DFT results

Crystal, System, Functional, Remark, Result
low-density amorphous InGaZnO4 (4.75 g/cm³), "O atom (bonded to 2 In and 1 Ga; 3.57 Å from the defect) at an O vacancy (charge 0; the missing O was bonded to 1 In, 1 Ga and 1 Zn; nearest metals In at 1.7 Å, Ga at 1.7 Å, Zn at 2.4 Å, Ga at 3.0 Å and Zn at 3.7 Å)", DFT-r2SCAN, such values missed their lab check; a learned potential made the glass, quadrupole coupling C_Q of ¹⁷O 5.89 MHz; field-gradient asymmetry η 0.20
a single Au adatom on Au(111) under 1.5% of biaxial tension, -, transition-state theory on PBEsol with r2SCAN+rVV10's prefactor, not checked against measurements, rate per path of hopping in the easiest direction (25 °C) 3.5e+09 s⁻¹; rate per path of hopping in the easiest direction (100 °C) 1.2e+10 s⁻¹; rate per path of hopping in the easiest direction (250 °C) 4.9e+10 s⁻¹
hydrogenated amorphous silicon carbonitride (SiCN:H) with 21% H (modelled as Si46N32C26H28), "reaction Si-C + H2O → Si-OH + H-C of one molecule with one Si-C bond, at one 1.92 Å bond picked as typical, with the attacked Si bonded to 1 H, 1 N and 2 C, and the leaving C to 4 Si at angles of 97°, 111° and 119° to the bond", transition-state theory on r2SCAN+rVV10, not checked against measurements; the glass is a bond-switching model; this glass's gap and easiest reactions may be those of defects; may be several orders of magnitude too high; no tunnelling or back reaction, "log10 of the rate constant in s⁻¹ (once the molecule is beside the bond, 25 °C) -13.1; log10 of the rate per bond in s⁻¹ (in equilibrium with the gas at 1 bar, 25 °C) -13.2"
r-TiO2 (rutile phase), "film orientation: (101), in-plane lattice: clamped to RhO2, space group: P21/c, axes: ideal rutile cell, single domain, temperature: 0 K, fixed strain", r2SCAN+rVV10 with PBEsol's Born charges and ε∞, this method missed its lab check; functionals disagree over twofold along one direction; undoped rutile TiO2 comes out much too soft, mean static permittivity 224; static permittivity normal to the film 318; static permittivity along a 230; static permittivity along b 156; static permittivity along c 286
V_O–H complex near the a-HfO2/a-In2O3 interface, at a depth of 2.0 Å in amorphous HfO2 from interface 1, DFT-r2SCAN, one site in one model; shallow levels aren't counted; the passivant doesn't stay bonded at the defect, stable charge across the gap of amorphous In2O3 3 e
surface-hydroxylated alpha-Al2O3(0001) with bridged OH groups at an areal density of 15.3 nm⁻², "ordered monolayer of the aminosilane C16H21NSi (O-H* + R-SiMe2(NMe2) → O-SiMe2R* + HNMe2, R = biphenyl-4-yl), coverage 3.41 molecules nm⁻², 2 per surface cell", rev-vdW-DF2, includes a rearrangement of the surface, mean number of bonds to the surface 1 per molecule; mean bond length from the molecule's Si to the surface's O 1.66 Å
substitutional nitrogen impurity (N_O) in amorphous In-Ga-Zn-O of composition In:Ga:Zn = 2:1:2, -, HISS, "a learned potential made the glass; not checked against measurements, and a related check on crystals missed; a single hole may be bound too weakly", standard deviation over sites of the effective correlation energy U 0.68 eV
an isolated pair of neutral Hf atoms, "lowest electronic state found, relative to the separate atoms", scalar-relativistic PBE0, not checked against measurements, interaction energy (0.4 Å apart) 9848.6 eV; interaction energy (0.45 Å apart) 6837.5 eV; interaction energy (0.5 Å apart) 4832.3 eV; interaction energy (0.6 Å apart) 2473.1 eV; interaction energy (0.7 Å apart) 1318.6 eV; interaction energy (0.8 Å apart) 742.8 eV